When holes in C12H12F4O8Zn (space group P-1) is calculated with r²SCAN + spin-orbit coupling (remark: The holes are so heavy that they may hop rather than move in bands, which the calculation assumes), the Seebeck coefficient at 300 K (doping 1e+18 per cm³) is 731 μV/K, the Seebeck coefficient at 300 K (doping 1e+19 per cm³) is 532 μV/K, the Seebeck coefficient at 300 K (doping 1e+20 per cm³) is 333 μV/K and the Seebeck coefficient at 300 K (doping 1e+21 per cm³) is 123 μV/K.
When conduction electrons in AsCu3S3Se (space group Cm) is calculated with HSE06 + spin-orbit coupling, the Seebeck coefficient at 300 K (doping 1e+18 per cm³) is -367 μV/K, the Seebeck coefficient at 300 K (doping 1e+19 per cm³) is -183 μV/K, the Seebeck coefficient at 300 K (doping 1e+20 per cm³) is -80 μV/K and the Seebeck coefficient at 300 K (doping 1e+21 per cm³) is -27 μV/K.
We ran HSE06 + spin-orbit coupling on conduction electrons in AuBiOS (space group C2/m) and found that its Seebeck coefficient at 300 K (doping 1e+18 per cm³) is 33 μV/K, its Seebeck coefficient at 300 K (doping 1e+19 per cm³) is -104 μV/K and its Seebeck coefficient at 300 K (doping 1e+20 per cm³) is -33 μV/K.
When conduction electrons in Bi2Li3Tb (space group P-3m1) is calculated with r²SCAN + spin-orbit coupling (remark: The undoped crystal's own electrons and holes change the coefficient by 10 μV/K or more up to 10²¹ per cm³ at 300 K, up to 10²¹ at 600 K and up to 10²¹ at 900 K, and the second set's often at heavier doping and lower temperature too. Those values hang on the overlap, and on giving electrons and holes the same relaxation time. r2SCAN can close a real gap. In the DFT code and without spin-orbit coupling, HSE06 gives these bands a gap of 0.02 eV), the Seebeck coefficient at 300 K (doping 1e+18 per cm³) is -17 μV/K, the Seebeck coefficient at 300 K (doping 1e+19 per cm³) is -17 μV/K, the Seebeck coefficient at 300 K (doping 1e+20 per cm³) is -22 μV/K and the Seebeck coefficient at 300 K (doping 1e+21 per cm³) is -40 μV/K.
When conduction electrons in hexagonal O3W (space group P6/mmm) is calculated with r²SCAN + spin-orbit coupling (remark: The undoped crystal's own electrons and holes change the coefficient by 10 μV/K or more up to 10¹⁸ per cm³ at 900 K, and the second set's often at heavier doping and lower temperature too. Those values hang on the gap, and on giving electrons and holes the same relaxation time. r2SCAN usually makes a gap too narrow. HSE06 gives these bands a gap of 1.68 eV), the Seebeck coefficient at 300 K (doping 1e+18 per cm³) is -477 μV/K, the Seebeck coefficient at 300 K (doping 1e+19 per cm³) is -294 μV/K, the Seebeck coefficient at 300 K (doping 1e+20 per cm³) is -149 μV/K and the Seebeck coefficient at 300 K (doping 1e+21 per cm³) is -25 μV/K.
We ran r²SCAN + spin-orbit coupling on conduction electrons in AgCuO4Y2 (space group P-6m2) and found that its Seebeck coefficient at 300 K (doping 1e+18 per cm³) is -488 μV/K, its Seebeck coefficient at 300 K (doping 1e+19 per cm³) is -292 μV/K, its Seebeck coefficient at 300 K (doping 1e+20 per cm³) is -120 μV/K and its Seebeck coefficient at 300 K (doping 1e+21 per cm³) is -7 μV/K.
When conduction electrons in ordered ZnTe0.5Se0.5 (space group I-42d) is calculated with r²SCAN + spin-orbit coupling, the Seebeck coefficient at 300 K (doping 1e+18 per cm³) is -225 μV/K, the Seebeck coefficient at 300 K (doping 1e+19 per cm³) is -77 μV/K and the Seebeck coefficient at 300 K (doping 1e+20 per cm³) is -22 μV/K.
We ran r²SCAN + spin-orbit coupling on holes in HoP (space group Fm-3m) (remark: The undoped crystal's own electrons and holes change the coefficient by 10 μV/K or more up to 10²⁰ per cm³ at 300 K, up to 10²¹ at 600 K and up to 10²¹ at 900 K, and the second set's often at heavier doping and lower temperature too. Those values, of which some even have their sign reversed, hang on the overlap, and on giving electrons and holes the same relaxation time. r2SCAN can close a real gap. In the DFT code and without spin-orbit coupling, HSE06 gives these bands no gap) and found that its Seebeck coefficient at 300 K (doping 1e+18 per cm³) is -4 μV/K, its Seebeck coefficient at 300 K (doping 1e+19 per cm³) is -4 μV/K, its Seebeck coefficient at 300 K (doping 1e+20 per cm³) is -3 μV/K and its Seebeck coefficient at 300 K (doping 1e+21 per cm³) is 10 μV/K.
When electrons in TeSe2 (space group R-3m) is calculated with r²SCAN + spin-orbit coupling (remark: The undoped crystal's own electrons and holes change the coefficient by 10 μV/K or more up to 10¹⁸ per cm³ at 300 K, up to 10¹⁹ at 600 K and up to 10²⁰ at 900 K, and the second set's often at heavier doping and lower temperature too. Those values hang on the gap, and on giving electrons and holes the same relaxation time. r2SCAN usually makes a gap too narrow. HSE06 gives these bands a gap of 0.32 eV), the Seebeck coefficient at 300 K (doping 1e+18 per cm³) is -217 μV/K, the Seebeck coefficient at 300 K (doping 1e+19 per cm³) is -114 μV/K and the Seebeck coefficient at 300 K (doping 1e+20 per cm³) is -40 μV/K.
When electrons in Ag2CdGeTeSe3 (space group Cm) is calculated with HSE06 + spin-orbit coupling, the Seebeck coefficient at 300 K (doping 1e+18 per cm³) is -203 μV/K, the Seebeck coefficient at 300 K (doping 1e+19 per cm³) is -69 μV/K and the Seebeck coefficient at 300 K (doping 1e+20 per cm³) is -23 μV/K.
We ran r²SCAN + spin-orbit coupling on conduction electrons in BeLi2O4Si (space group C2221) and found that its Seebeck coefficient at 300 K (doping 1e+18 per cm³) is -422 μV/K, its Seebeck coefficient at 300 K (doping 1e+19 per cm³) is -229 μV/K and its Seebeck coefficient at 300 K (doping 1e+20 per cm³) is -78 μV/K.
When holes in PSbSr2Zn (space group Cmc21) is calculated with HSE06 + spin-orbit coupling, the Seebeck coefficient at 300 K (doping 1e+18 per cm³) is 342 μV/K, the Seebeck coefficient at 300 K (doping 1e+19 per cm³) is 158 μV/K and the Seebeck coefficient at 300 K (doping 1e+20 per cm³) is 48 μV/K.